First-principles data

tetragonal Fr4 S4 V1 (space group P42/nmc)
functional: r2SCAN+rVV10
net magnetic moment μ: 0.11 μB/atom

Fr3HI2 (space group P-3m1)
functional: r2SCAN+rVV10
ab-plane hole mass: 7.5 m0

tetragonal Cd1 S1 (space group P42/mnm)
functional: r2SCAN+rVV10
electron band mass: 0.18 m0
experiment: Cd1 S1 (phase not stated): electron mass = 0.21 m_e (weighted average over directions)

orthorhombic Al2 Ba3 Si3 (space group Cmcm)
functional: r2SCAN
ΔHf: -0.43 eV per atom